Simulation summary

Pb2SbTaO6 (Pmm2, #25) by HSE06@PBE → calculated E_g 1.39 eV
SrFBr (P4/nmm, #129), on the lattice of SrFCl by B3LYP → calculated E_g 6.63 eV
cubic perovskite AgMgF3, on the lattice of NaMgF3 by GW (G₀W₀@PBE) → calculated E_g 5.06 eV
3C-SiC by GGA-PBE → calculated E_g 1.37 eV [experimental value: band gap = 2.2 eV (3C, 298 K)]
NaLiSO (P3m1, #156), at 5 GPa by PBEsol+D3 → calculated E_g 0.00 eV
TaNbO5 (P2_1/m, #11), -4.5% biaxial strain in the (001) plane, other dimensions held by GGA-PBEsol → calculated E_g 1.73 eV
In2AlAs2Sb (P3m1, #156), at 2 GPa by r²SCAN → calculated E_g 0.00 eV
Ca2NF (P-3m1, #164) by HSE06@PBE → calculated E_g 2.55 eV